Calculations on cubic RhNaCs2F6 (Fm-3m) with hybrid DFT (HSE06) yield a calculated min. direct gap of 4.405 eV.